{"compound": "WMo₂S₄Se₂", "space_group": "Cm", "system": "[010] axis strained uniaxially by +1.5%", "method": "GFN1-xTB (tight binding)", "hole conductivity effective mass (directional harmonic mean) [m_e]": 1.200}
{"compound": "CrMoN₂", "space_group": "P3̄m1", "system": "[11̄00] axis strained uniaxially by +2.25%", "method": "BLYP", "atomic volume [Å³ per atom]": 10}
{"compound": "KAgZrS₃", "space_group": "Cmcm", "method": "PET-OMAD-S+D3(BJ) (machine-learned potential)", "Hill-averaged shear modulus G_H [GPa]": 29.16, "modulus of elasticity (Hill average) [GPa]": 72.37, "Hill-averaged Poisson ratio": 0.241, "longitudinal wave speed c_L in a polycrystal [km s⁻¹]": 4.370, "transverse acoustic velocity v_T in polycrystalline form [km s⁻¹]": 2.553, "θ_D^el [K]": 307.1}
{"compound": "SiGe", "space_group": "P3̄m1", "method": "PBEsol", "bulk modulus K [GPa]": 81}
{"compound": "Ta₂NbWO₈", "space_group": "C2/m", "system": "C2/m ordered phase", "method": "PBE", "mean density of states in a window of roughly ±0.4 eV centred on E_F [states/eV per atom]": 0.452}
{"compound": "InBNSb", "space_group": "P3m1", "method": "PET-OMat-S (machine-learned potential)", "bulk modulus K [GPa]": 81}
{"compound": "Hf₂ZrTiN₄", "space_group": "Cmmm", "system": "+3.6% shear, axes [001] and [010]", "method": "WC", "mean density of states in a window of roughly ±0.2 eV centred on E_F [states/eV per atom]": 0.356}
{"compound": "Hf2TiRuN4", "space_group": "Pmmm", "method": "PBE", "a-axis length [Å]": 3.162, "b-axis length [Å]": 4.445, "c lattice constant [Å]": 6.171, "crystallographic density D_x [g/cm^3]": 10.76, "average distance from each atom to its closest neighbor [Å]": 2.186, "shortest Hf–neighbor distance in the first coordination shell [Å]": 2.186}
{"compound": "Ge₂SSe", "space_group": "P2₁/m", "system": "ε = -2.4% along [100], all other strain components zero", "method": "PBE", "hole conductivity effective mass (directional harmonic mean) [m_e]": 0.380}
{"compound": "LaPtSb", "space_group": "P-6m2", "method": "PBE", "atomic volume [Å³ per atom]": 26}
{"compound": "Ru₇B₃", "space_group": "P6₃mc", "method": "r2SCAN", "a-axis length [Å]": 7.468, "c lattice constant [Å]": 4.710, "crystallographic density D_x [g/cm^3]": 10.80, "average distance from each atom to its closest neighbor [Å]": 2.132, "shortest Ru–neighbor distance in the first coordination shell [Å]": 2.123, "longest center-to-vertex distance in the Ru coordination polyhedron [Å]": 2.194, "lab value": "a = 7.47, c = 4.71 Å (Ru7B3 type), density = 10.789 g/cm³ (X-ray)"}
{"compound": "K₂La₂Sb₂O", "space_group": "Imm2", "method": "PBE", "atomic volume [Å³ per atom]": 31}
{"compound": "zinc-blende ZnS", "system": "biaxial ε_∥ = +1%, (001) plane", "method": "Stillinger-Weber (force field)", "strain energy [meV/atom]": 1.011, "mean in-plane normal stress in the tension-positive convention [GPa]": 0.811}
{"compound": "HfZrMo₄N₆", "space_group": "P312", "system": "biaxial ε_∥ = +0.5%, (0001) plane", "method": "PET-OMAD-S (machine-learned potential)", "atomic volume [Å³ per atom]": 10}
{"compound": "HfSi₂O₆", "space_group": "C222", "system": "pressure: 3 GPa", "method": "HSE06", "calculated VBM–CBM gap [eV]": 6.7}
{"compound": "MnFePd₃Ni₃", "space_group": "Amm2", "method": "PBEsol", "a-axis length [Å]": 3.682, "b-axis length [Å]": 7.444, "c lattice constant [Å]": 7.313, "crystallographic density D_x [g/cm^3]": 10.04, "average distance from each atom to its closest neighbor [Å]": 2.549}